Simulation summary

According to r2SCAN, MnGa2S2Se2 (P1, no. 1) has a hole mass (harmonic mean over directions) of 0.495 m_e and a largest spin moment on one atom of 4.364 μB.

At the r2SCAN level, lead cadmium tin selenide (PbCdSnSe3) (P3m1, no. 156) shows a hole mass (harmonic mean over directions) of 0.366 m_e.